First-principles data

r²SCAN+rVV10 predicts that the etch step *W + *OH + HBr(g) → *W-Br + H2O(g) (HBr turning OH into H2O; once the site has reacted with 1 HBr) on W(110), with half a layer of O in threefold hollows (2×1) (1.13 nm² cell) (remark: other bonds change too) has a length of the W–Br bond formed in the reaction, in the product geometry of 2.63 angstrom.